First-principles data

crystal; system; functional; remark; top of the proposed energy profile, with the gas-phase reactant as the zero of energy [eV]
HI* → H* + I*, RhAl(110), Al/Rh-terminated, 7.9 P·nm⁻² pre-adsorbed; supercell area of 1.01 nm²; optB88-vdW//rev-vdW-DF2; "the same calculation in rev-vdW-DF2 missed its lab check on clean surfaces' barriers; the layer has a lower arrangement that the search missed; the search may have missed a lower arrangement of the layer; no saddle, as the path falls straight to the products; a reactant or product has no intact minimum"; -0.51